{"compound": "pentatungsten trisilicide", "space_group": "I4/mcm, tetragonal", "system": "W5Si3-type, uniaxial tension along [100], other stress components relaxed", "method": "PBEsol", "remark": "the same calculation in r2SCAN missed its lab check", "ideal tensile strength (ITS, first local maximum in true stress) [GPa]": 25.2}
{"compound": "aluminium antimonide", "system": "Fe_i center, charge-neutral, N↑ − N↓ = 2", "method": "r²SCAN", "isotropic on-site force constant of Fe [eV/Å²]": 2.0}
{"compound": "a-In-Ga-O (cation ratio In:Ga = 1:5)", "system": "H atom (neighbours Ga at 1.54 Å (which has 3 O); nearest O at 2.56 and 2.64 Å) at interstitial H (charge -1; as H on metal; nearest metals Ga at 1.5 Å, Ga at 3.0 Å, Ga at 3.0 Å, Ga at 3.2 Å and Ga at 3.3 Å)", "method": "HSE06 on r2SCAN geometries", "remark": "such values missed their lab check, which had only other elements; a learned potential made the glass; usually not the lowest form at this charge", "²H C_Q [MHz]": 0.081, "ηQ": 0.02}
{"compound": "F-decorated V_O near the interface between the (100) face of orthorhombic HfO2 and amorphous SiO2", "system": "in orthorhombic HfO2, 0.7 Å from interface 1", "method": "HSE06", "remark": "one site in one model; a lower state of another sort isn't counted; not checked against measurements", "binding energy (positive if bound) relative to interstitial F 4.6 Å into the orthorhombic HfO2 (Fermi level at the VBM of orthorhombic HfO2) [eV]": 3.22, "binding energy (positive if bound) relative to interstitial F 4.6 Å into the orthorhombic HfO2 (Fermi level at mid-gap of orthorhombic HfO2) [eV]": 3.22}
{"compound": "interstitial O near the interface of amorphous HfO2 on amorphous Al2O3", "system": "0.9 Å into the amorphous Al2O3 from interface 2, bonded to 2 O at charge +2, bonded to 2 Al + 2 Hf at charge -2", "method": "TASK", "remark": "one site in one model; a metastable level in HSE06; the glass itself may hold the carrier; includes a wider rearrangement of the stack; the defect moves or rebonds away from this site; not converged with the cell's size; the same calculation in HSE06 missed its lab check", "(0/-1) charge transition level above the a-HfO2 VBM [eV]": 0.95, "(-1/-2) charge transition level above the a-HfO2 VBM [eV]": 0.69}
{"compound": "palladium incorporated substitutionally at one lattice site 2.0 Å into ferromagnetic nickel from its (111) surface", "method": "rev-vdW-DF2", "height of the palladium atom over the uppermost atoms of the pristine surface [angstrom]": -1.94, "Pd off-centering distance [angstrom]": 0.06, "Pd–Ni nearest-neighbour distance [angstrom]": 2.50, "Pd Bader charge [e]": -0.28, "magnetic moment change of the slab [μ_B]": -0.2, "maximum relaxation distance of any host atom [angstrom]": 0.12}
{"compound": "hydroxyl-covered monoclinic ZrO2(-111) with a bridging OH density of 4.5 × 10¹⁴ cm⁻²", "system": "Zr atom (in C7H11NZr; bonded to N and 5 C, and to 3 O of the surface) of the adsorbed product of the step O-H* + O-Zr(C5H5)(NMe2)2* → (O)2Zr(C5H5)(NMe2)* + HNMe2 (earlier: ZrCp(NMe2)3 binds at O-H and loses NMe2 as HNMe2), surface coverage 0.75 nm⁻²", "method": "PBEsol ΔSCF on r2SCAN+rVV10 geometries", "remark": "its lab check passed, but had no case like this; the product may have lower forms; less sure for a transition metal in a compound", "EB(Zr 3d5/2) − EB(substrate Zr 3d5/2) [eV]": -0.45}
{"compound": "gaseous HfH2F", "system": "name: fluorodihydridohafnium", "method": "binary-encounter-Bethe (BEB) theory on G0W0 levels//ωB97X-D3(BJ)", "remark": "not checked against measurements; a structure keeps a stray imaginary mode", "peak electron-impact TICS [Å²]": 7.06, "electron impact energy at maximum σ_ion [eV]": 70}
{"compound": "amorphous In-Ga-Zn-O (In:Ga:Zn = 2:1:3)", "system": "O atom (bonded to 2 In and 1 Ga; 2.82 Å from the defect) at an O vacancy holding two H (charge 0; as two H on metals; the missing O was bonded to 2 In and 2 Zn; nearest metals In at 2.2 Å, In at 2.2 Å, Zn at 2.4 Å, Zn at 3.1 Å and Zn at 3.1 Å)", "method": "LAK on r2SCAN geometries", "remark": "such values missed their lab check; a learned potential made the glass", "¹⁷O quadrupole coupling C_Q (eQV_zz/h) [MHz]": 3.47}
{"compound": "TiB2", "space_group": "P6/mmm", "system": "interstitial F, under 1 bar each of HF and H2, if no compound forms", "method": "r2SCAN+rVV10 on rescaled r2SCAN geometries", "remark": "not checked against measurements", "log10 of the equilibrium concentration of dissolved F in atoms per host atom at 100 °C": -91.7, "log10 of the equilibrium concentration of dissolved F in atoms per host atom at 400 °C": -53.1, "log10 of the equilibrium concentration of dissolved F in atoms per host atom at 800 °C": -35.1}
{"compound": "amorphous Ga2O3", "system": "O atom (neighbours Ga at 1.76 Å (which has 4 O), Ga at 1.78 Å (4 O)), defect-free quenched configuration #5", "method": "LAK ΔSCF on r2SCAN geometries", "remark": "not checked against measurements; a learned potential made the glass", "O 1s BE shift vs. mean O BE of the defect-free film [eV]": -1.03}
{"compound": "the reaction Al(N(CH3)2)(acac)* → Al(N(CH3)2)* + acac* on Al-terminated Ni2Al3(10-11)", "system": "acac: acetylacetonate", "method": "harmonic transition-state theory on RPBE//rev-vdW-DF2", "log10 of the forward rate constant in s⁻¹ at 200 °C": 1.2, "log10 of the forward rate constant in s⁻¹ at 300 °C": 3.4, "log10 of the forward rate constant in s⁻¹ at 400 °C": 5.0, "log10 of the reverse rate constant in s⁻¹ at 300 °C, per site at unit coverages": 4.8}
{"compound": "a-In-Zn-O (cation ratio In:Zn = 1:5)", "system": "O atom (bonded to 1 In and 3 Zn; 2.42 Å from the defect) at an O vacancy (charge +2; the missing O was bonded to 1 In and 3 Zn; nearest metals Zn at 2.0 Å, Zn at 2.2 Å, Zn at 2.5 Å, In at 2.6 Å and In at 3.3 Å)", "method": "HSE06 on r2SCAN geometries", "remark": "such values missed their lab check; a learned potential made the glass", "¹⁷O quadrupole coupling C_Q (eQV_zz/h) [MHz]": -1.89}
{"compound": "α-aluminum(III) oxide", "space_group": "R-3c, rhombohedral", "system": "Va_Al–Hf_Al center, charge 0, spin 1, about C1 symmetry, nucleus: O with 3 Al at 1.88 to 1.95 Å, with the most spin", "method": "r2SCAN on HSE06 geometries", "oxygen-17 quadrupole coupling constant (QCC) [MHz]": -11.8, "atomic spin population (Voronoi partitioning) [electrons]": 0.722}
{"compound": "TiN(100) clean surface", "system": "reaction H2O → OH* + H* (dissociative adsorption), 1.16 nm² surface cell", "method": "rev-vdW-DF2//r2SCAN+rVV10", "remark": "r2SCAN+rVV10 missed its lab check on barriers; its electronic state is in doubt", "activation energy from the adsorbed state [eV]": 0.42, "relative energy of the transition state (zero = separated reactants) [eV]": -0.19, "reverse barrier [eV]": 0.21}
{"compound": "clean InAs(110) surface", "system": "Cl atom (in ClMoO2; bonded to Mo) of the adsorbed product of the step MoO2Cl2 → MoO2Cl* + Cl*, surface coverage 0.64 nm⁻²", "method": "r2SCAN+rVV10", "remark": "the product may have lower forms", "chlorine–molybdenum bond length [angstrom]": 2.24, "z coordinate relative to the highest non-hydrogen atom of the slab without adsorbate [angstrom]": 3.2}
{"compound": "amorphous In-Ga-Zn-O (In:Ga:Zn = 2:3:1)", "system": "Zn atom (bonded to 5 O; 2.60 Å from the defect) at an O vacancy holding two H (charge +2; as one H on metal and a hydroxyl; the missing O was bonded to 1 In and 2 Ga; nearest metals Ga at 1.9 Å, In at 2.1 Å, Ga at 2.5 Å, In at 3.1 Å and Ga at 3.5 Å)", "method": "LAK on r2SCAN geometries", "remark": "such values missed their lab check; a learned potential made the glass", "QCC C_Q for Zn-67 [MHz]": -14.2}
{"compound": "2H-moly disulfide", "space_group": "P63/mmc, hexagonal", "system": "Mn_Mo center", "method": "DD-RSH-CAM", "remark": "less sure for a partly filled d or f shell; a charge may not be stable; this method missed its lab check", "(-/2-) level's depth below the conduction band minimum [eV]": 0.24}
{"compound": "SiH3(NiPr2) on unpassivated GaN(10-10)", "system": "molecular adsorption, coverage 1.01 nm⁻²", "method": "r2SCAN+rVV10", "remark": "at best metastable, as a reacted form is lower in r2SCAN+rVV10", "surface deformation energy [eV]": 0.27, "adsorbate preparation energy [eV]": 0.55, "adsorbate-surface interaction energy E_int at the adsorbed geometry [eV]": -2.19, "non-local dispersion part of the adsorption energy [eV]": -0.68}
{"compound": "MoSi2", "space_group": "I4/mmm", "system": "Cl trapped at a vacancy of Mo", "method": "r2SCAN+rVV10 on rescaled r2SCAN geometries", "remark": "not checked against measurements", "base-10 logarithm of the number of vacancies per host atom needed to bind half of the chlorine atoms at 100 °C": -80.4, "base-10 logarithm of the number of vacancies per host atom needed to bind half of the chlorine atoms at 400 °C": -44.5, "base-10 logarithm of the number of vacancies per host atom needed to bind half of the chlorine atoms at 800 °C": -27.8}
{"compound": "a-Ga-Zn-O (cation ratio Ga:Zn = 5:1)", "system": "Ga atom (bonded to 4 O; 3.02 Å from the defect) at an O vacancy with one H 2.2 Å away (charge -1; as H on metal; the missing O was bonded to 2 Ga and 1 Zn; the metals nearest to the vacant site are Ga at 1.4 Å, Ga at 1.6 Å, Zn at 2.4 Å, Ga at 2.7 Å and Zn at 3.1 Å)", "method": "r²SCAN", "remark": "not checked against measurements; a learned potential made the glass; metals trap two of the electrons; without the cell's charged background, about 0.2 eV higher per unit of positive charge; with the core hole its sign may differ", "Ga 1s binding energy shift without final-state effects, relative to the Ga average in the defect-free film [eV]": -0.07, "Ga 1s BE shift (initial state only, same atom, defective minus pristine) [eV]": -0.01}
{"compound": "orthorhombic (Pca2_1) ZrO2(001) ferroelectric capacitor with W(110) electrodes at zero bias", "system": "8 cation planes thick, bcc W strained to fit the film, abrupt single-domain model, polarization counted from cubic fluorite, with 1 O added for each outermost cation at its top interface, at the bottom electrode", "method": "r2SCAN+rVV10", "remark": "this method missed its lab check; includes any change in the interface's bonding", "n-type SBH difference between polarization states (away from minus toward the electrode) [eV]": -0.43, "effective screening length [angstrom]": -0.036}
{"compound": "CH3CO/Ir(100) adsorption system", "method": "r2SCAN+rVV10//rev-vdW-DF2", "remark": "the same calculation in rev-vdW-DF2 missed its lab check", "E_form (ref. CH4(g), H2O(g), H2(g)) [eV]": 1.07}
{"compound": "elemental silicon", "system": "Cl_i–Bi_Si center, M_tot = 0 μ_B at q = +2, M_tot = 1 μ_B at q = +1", "method": "HSE06", "remark": "one charge is never the lowest (negative U); the pair isn't bound at some charges", "(2+/+) level relative to the valence band maximum [eV]": 0.69, "(2+/+) level's depth below the conduction band minimum [eV]": 0.45}